Li2NiIn (F-43m), neutral Ni on the Li site (next to 4 In and 4 Li), 32-atom cell
functional: PBEsol
mean outward shift of the defect site's first shell of neighbours: -0.049 Å
largest shift of a host atom: 0.060 Å